Computed values

According to DFT-LDA, the (010) face of Co<sub>2</sub>Sc<sub>7</sub>Se<sub>2</sub> in Imm2 (t<sub>film</sub> = 13.8 Å) has a computed band gap of 0.00 eV.

According to r²SCAN, the (100) face of Zn<sub>2</sub>CdPbSe<sub>4</sub> in I-4 (t<sub>film</sub> = 15.3 Å) has a computed band gap of 1.87 eV.

According to HSE, P<sub>4</sub>N<sub>6</sub>O in Pnnm has a computed band gap of 6.04 eV.

At the GGA-PBEsol level, a (100) slab of Al<sub>3</sub>ZnTi<sub>2</sub> (around 8 Å in thickness, indices relative to the ordered structure's axes, outermost Al exchanged for In) shows a computed band gap of 0.00 eV.

According to MS1, Ba4SrPbCa2Se6S2 in P1 has a computed band gap of 2.34 eV.

According to HISS, Nb5W4Mo in P4/mmm has a computed band gap of 0.00 eV.

At the HISS level, AlCoIrHf in F-43m shows a computed band gap of 0.00 eV.

At the rev-vdW-DF2 level, BaSrAg2Au2Sn2Se8 in P2 shows a computed band gap of 0.40 eV.

At the HSE06@PBE level, the (100) face of Mg<sub>2</sub>SSe in Pmmn (t<sub>film</sub> = 7.5 Å) shows a computed band gap of 2.53 eV.

According to HSE, Ga<sub>3</sub>CoZr<sub>2</sub> in P6<sub>3</sub>/mmc has a computed band gap of 0.00 eV.

At the HISS+SOC level, In<sub>3</sub>ScLi<sub>4</sub>Te<sub>8</sub> in C2/m shows a computed band gap of 0.47 eV.

At the r²SCAN level, Na2LaRuO6 in I4/mmm shows a computed band gap of 0.00 eV.

According to HISS, the (010) face of NiY<sub>2</sub>Ge in P2<sub>1</sub>/m (t<sub>film</sub> = 4.1 Å) has a computed band gap of 0.39 eV.

At the r2SCAN0 level, Zn<sub>2</sub>CdMgS<sub>4</sub> in I-42m shows a computed band gap of 4.22 eV.

At the HSE level, the (10-10) face of W<sub>2</sub>NiCoP<sub>4</sub> in P-3m1 (t<sub>film</sub> = 8.6 Å) shows a computed band gap of 0.00 eV.

At the DFT-LDA level, Ag<sub>4</sub>Mg<sub>6</sub>Ba in P-6m2 shows a computed band gap of 0.00 eV.